In2GaAlO6 in P-6m2, -3% equibiaxial strain in (0001) by HSE06@PBE => computed minimum direct band gap 3.736 eV
AgBiO2 in P4mm by HSE06 => computed minimum direct band gap 1.511 eV
BaPbZr2O6 in Pmm2, +3% strain applied along the [001] axis by HSE06@PBE => computed minimum direct band gap 5.059 eV
CdIn2Se4 in P-42m, [100] axis strained by -3.6%, remaining dimensions unchanged by PBE0 => computed minimum direct band gap 2.534 eV; vs expt.: unstrained CdIn2Se4 (α, P-42m): smallest direct gap = 1.73 eV (absorption edge)
phenacite-type Ge3N4, -0.5% equibiaxial strain in (0001) by HSE06@PBE => computed minimum direct band gap 3.249 eV
MgGeSi2O6 in R3 by HSE06 => computed minimum direct band gap 4.587 eV
GaAlNP in Pmc21, +1.5% biaxial strain in the (001) plane by HSE06@PBE => computed minimum direct band gap 1.077 eV
galena (PbS) in Fm-3m by PBEsol => computed minimum direct band gap 0.327 eV; vs expt.: smallest direct gap = 0.41 eV (rocksalt, 300 K)